Simulation summary

compound, space group, case, theory, remark, result
TiN(001)/m-ZrO2(010)/TiN(001) stack with 5.5 extra O atoms per nm², -, added C atom (bonded to 2 O at 1.27 to 1.30 Å and 1 N at 1.32 Å; 1.3 Å outside the electrode's outer plane) at interstitial C (1.3 Å outside the electrode's outer plane) in a stack, PBEsol ΔSCF on r²SCAN geometries, atoms' shifts narrowly missed their lab check; one small model of the interface; the oxide's binding energies are probably too high, "C 1s core-electron binding energy (CEBE) from the Fermi level, with one-line calibration to experiment 288.09 eV"
zinc-blende AlAs, F-43m, "Ni on Al's site, in its lowest form at each charge", DD-r²SCAN, not checked against measurements, (0/−1) defect level above the top of the valence band 0.65 eV; linear pressure coefficient of ε(0/-1) − E_VBM 18 meV/GPa; pressure coefficient of E_C − ε(0/-1) -37 meV/GPa
pre-reactive complex of the abstraction HfCl4 + GeH3 → HfCl3 + GeH3Cl in the gas phase, -, doublet, ωB97X-D3(BJ), -, Hf-Cl bond length (bond that breaks during the reaction) 2.33 Å; Mayer bond order (MBO) of the Hf–Cl bond cleaved during the reaction 1.10; Ge–Cl distance (bond formed in the reaction) 3.37 Å; Mayer bond order for the germanium–chlorine bond established in the course of the reaction 0.04
clean InP(110) surface, -, "N atom (in C6H18N3Sn; bonded to 2 C and Sn, and to In of the surface; one of 2 alike) of reacted Sn(NMe2)4 (split into C6H18N3Sn (on In) and C2H6N (on P)), coverage 0.68 per nm²", r²SCAN+rVV10, other products may be lower, shortest N–C bond length 1.47 Å; longest N–C bond length 1.48 Å; internuclear distance of the nitrogen-tin bond 2.36 Å; N(adsorbate)-In(surface) bond distance 2.23 Å; height z (z = 0 at the top heavy atom of the adsorbate-free surface) 1.9 Å
second TS of hydrolytic Al–As bond scission by H2O in aqueous Al(OH)2(H2O)-AsH2 (a molecular model of AlAs), -, "3 further explicit waters, in pure water, hydrolysis; at this point: H transfer", B3LYP-D4/C-PCM, -, Al(central)–As(leaving) bond length 4.219 Å; imaginary frequency (absolute value) 902 cm^-1
a-InGaZnO4 (6.9 OH/nm²), -, "band of the Si-H stretch of SiH2 bonded to two O (the higher in wavenumber of 2 such; one mode per cell) at the reacting site after the step O-H* + O-SiH2(NHtBu)* → (O)2SiH2* + tBuNH2 (earlier: SiH2(NHtBu)2 binds at O-H and loses NHtBu as tBuNH2), 1.2 nm² cell", rev-vdW-DF2, "one small patch, and a learned potential made the glass; the product may have lower forms", average length of the stretching bonds 1.493 Å
Sr-substituted polar orthorhombic Hf0.25Zr0.75O2 with Sr on 3.12% of cation sites and 1.56% of the O sites vacant to compensate it, -, "stress-free, one quasi-random Zr24Hf7SrO63 cell, uniform polarization reversal through the tetragonal structure", r²SCAN, not checked against measurements, "polarization switching barrier 44.0 meV per formula unit; energy offset of the reversed-polarization state from the starting state, without dopant migration 26.4 meV per formula unit; switched charge density along c divided by two (P_s) 46.5 μC/cm²"
aqueous equilibrium [Ce(H2PO4)2(H2O)6]⁺ + H2PO4⁻ ⇌ [Ce(H2PO4)3(H2O)6], -, "ligand, in any protonation state: phosphate", r²SCAN-D4/SMD//B3LYP-D4 with no outer waters, "the same calculation in ωB97M-V/SMD missed its lab check; the method's mean absolute error on like measurements is 10.1 log units; Ce's f orbital was held fixed, which can move it by several kJ/mol", decadic logarithm of the complexation constant at 25 °C 4.9
polar orthorhombic (Pca21) HfO2 with La on 6.25% of the cation sites and compensating vacancies on 1.56% of the O sites, -, "(001) film at -1% biaxial strain, one quasi-random Hf30La2O63 cell, uniform polarization reversal with oxygen crossing the cation planes, through Pbcm", r²SCAN+rVV10, not checked against measurements, "polarization switching barrier 151.5 meV per formula unit; energy offset of the reversed-polarization state from the starting state, without dopant migration 5.5 meV per formula unit; switched charge density along c divided by two (P_s) 65.7 μC/cm²"
4H-SiC, -, "O_C–V_C complex, on the hexagonal site of C and the quasi-cubic site of C, net spin 0 μB at charge +2 and 1 μB at charge +1", HSE06, such values missed their lab check, emission linewidth at 0 K for electron capture by the +2 charge state 0.40 eV; photoluminescence linewidth at 0 K for recombination of a valence-band hole with the defect in charge state +1 0.39 eV
gaseous Ru(EtCp)Me(CO), -, name: carbonyl(ethylcyclopentadienyl)(methyl)ruthenium, binary-encounter-Bethe (BEB) theory on G0W0 levels//ωB97X-D3(BJ), not checked against measurements, total ionization cross section at an incident electron energy of 8 eV 0.0964 Å²; total ionization cross section at an incident electron energy of 10 eV 1.18 Å²; total ionization cross section at an incident electron energy of 12 eV 2.79 Å²; total ionization cross section at an incident electron energy of 15 eV 6.03 Å²; total ionization cross section at an incident electron energy of 20 eV 12.7 Å²; total ionization cross section at an incident electron energy of 30 eV 22.1 Å²
α-cristobalite SiO2(101) with 4.9 single silanols per nm², -, "reaction O-SbCl2* + H2O + H2O → O-SbCl(OH)* + HCl + H2O (co-reactant's ligand exchange; following O-H* + SbCl3 → O-SbCl2* + HCl; the grafted Sb is bonded to one O of the surface), 1.63 nm² cell", r²SCAN+rVV10, -, bond distance of the new Sb-O bond in the product state 1.96 Å